Calculated properties

We ran r²SCAN on the (100) surface of Al5P3As2 (space group C2) (17.6 Å film) and found that its mean distance to the nearest neighbour is 2.376 Å, its distance between the film's outermost nuclei is 16.96 Å and its shortest distance between two atoms is 2.315 Å. When the (110) surface of strontium metavanadate (space group C2/m, No. 12) (thickness t = 10.0 Å) is calculated with r²SCAN, the mean distance to the nearest neighbour is 1.774 Å, the distance between the film's outermost nuclei is 8.809 Å and the shortest distance between two atoms is 1.634 Å. When the (110) surface of CrNiN<sub>2</sub> (chromium nickel nitride) (space group I-42d, No. 122) (thickness t = 6.1 Å) is calculated with GGA-PBEsol, the mean distance to the nearest neighbour is 1.769 Å, the distance between the film's outermost nuclei is 4.687 Å and the shortest distance between two atoms is 1.658 Å. We ran r²SCAN on the (11-20) surface of intermetallic BaRhPd<sub>2</sub>Ga<sub>4</sub> (space group R-3m, No. 166) (thickness t = 8.5 Å) and found that its mean distance to the nearest neighbour is 2.635 Å, its distance between the film's outermost nuclei is 7.059 Å and its shortest distance between two atoms is 2.463 Å. We ran HSE on the (110) surface of Tl<sub>4</sub>ZrTe<sub>4</sub> (thallium zirconium telluride) (space group C2/m, No. 12) (thickness t = 16.2 Å) and found that its mean distance to the nearest neighbour is 2.985 Å, its distance between the film's outermost nuclei is 15.28 Å and its shortest distance between two atoms is 2.775 Å. We ran HSE on the (100) surface of Cs2SnCl4Br2 (space group I4/mmm) (11.3 Å film) and found that its mean distance to the nearest neighbour is 2.759 Å, its distance between the film's outermost nuclei is 11.05 Å and its shortest distance between two atoms is 2.429 Å. We ran r²SCAN on the (010) surface of Ca<sub>3</sub>Al<sub>2</sub>Ge<sub>4</sub> (calcium aluminum germanide) (space group C2/m, No. 12) (thickness t = 6.1 Å) and found that its mean distance to the nearest neighbour is 2.659 Å, its distance between the film's outermost nuclei is 4.781 Å and its shortest distance between two atoms is 2.458 Å. When the (010) surface of InNbO4 (space group P2/c) (17.4 Å film) is calculated with HSE, the mean distance to the nearest neighbour is 1.935 Å, the distance between the film's outermost nuclei is 15.98 Å and the shortest distance between two atoms is 1.853 Å. We ran r²SCAN on the (010) surface of TiWNi<sub>2</sub>Si<sub>2</sub> (titanium tungsten nickel silicide) (space group P2<sub>1</sub>/m, No. 11) (thickness t = 9.0 Å) and found that its mean distance to the nearest neighbour is 2.345 Å, its distance between the film's outermost nuclei is 7.645 Å and its shortest distance between two atoms is 2.221 Å. When the (010) surface of Ni<sub>3</sub>Si<sub>4</sub> (nickel silicide) (space group C2/m, No. 12) (thickness t = 7.2 Å) is calculated with r²SCAN, the mean distance to the nearest neighbour is 2.282 Å, the distance between the film's outermost nuclei is 5.441 Å and the shortest distance between two atoms is 2.272 Å. When the (100) surface of LaRhSiN (space group P4/nmm, No. 129) (thickness t = 4.0 Å) is calculated with r²SCAN, the mean distance to the nearest neighbour is 2.056 Å, the distance between the film's outermost nuclei is 2.050 Å and the shortest distance between two atoms is 1.788 Å. When the (110) surface of intermetallic MgScIrNi (space group F-43m, No. 216) (thickness t = 11.0 Å) is calculated with r²SCAN, the mean distance to the nearest neighbour is 2.624 Å, the distance between the film's outermost nuclei is 9.184 Å and the shortest distance between two atoms is 2.507 Å.